| crystal | case | theory | remark | activation barrier [eV] | reverse barrier (from the adsorbed products) [eV] |
|---|---|---|---|---|---|
| amorphous SiO₂ with 4.1 OH/nm² | reaction O-H* + (O)2WCl3* → (O)3WCl2* + HCl (later ligand exchange; following O-H* + WCl5 → O-WCl4* + HCl and then O-H* + O-WCl4* → (O)2WCl3* + HCl; the grafted W is bonded to two O of the surface), 1.45 nm² cell | RPBE//r2SCAN+rVV10 | r2SCAN+rVV10 missed its lab check on barriers; may be largely strain; one patch of a glass that a learned potential made | 1.38 | 0.47 |